Calculated properties

A-gadolinium oxide by PBEsol+U (remark: doubtful: it includes the strain energy of another functional's geometry) → relative total energy (Ia-3 phase taken as zero) 28.55 meV atom⁻¹
corundum-type indium oxide by DFT (r2SCAN) → relative total energy (Ia-3 phase taken as zero) 20.47 meV atom⁻¹
open-framework Si (Si24) in Cmcm by DFT (PBEsol) → relative total energy (Ia-3 phase taken as zero) -26.05 meV atom⁻¹
lanthanum oxide in P6/mmm, #191, started as P-62m by DFT (PBE) → relative total energy (Ia-3 phase taken as zero) 233.4 meV atom⁻¹